r2SCAN meta-GGA predicts that C interstitial near the interface of SiO₂ on both c-plane faces of 4H-SiC (model no. 3) (0.6 Å into the amorphous SiO2 from interface 2, the C face, (000-1), of 4H-SiC against SiO2, bonded to 1 C + 1 O at charge +2, bonded to 1 C + 1 H + 2 Si at charge -2) (remark: one site in one model; one charge is only metastable; includes a wider rearrangement of the stack; the defect moves or rebonds away from this site; not converged with the cell's size; the same calculation in HSE06 missed its lab check) has a (+2/+1) charge transition level above the VBM of 4H-SiC of -0.07 eV.